First-principles data

[DFT-PBE] RuAl2 [I4/mmm, #139], ε_biax = -1% in the (001) plane: strain energy = 2.846 meV atom⁻¹, mean biaxial stress (tension positive) = -3.240 GPa
[DFT-PBE] CsB2C6 [Amm2, #38], uniaxially strained by +0.8% along [010] (remark: doubtful: the k-mesh, or the interpolation on it, may be too coarse): density of states within about 0.2 eV of the Fermi energy = 0.236 states/eV per atom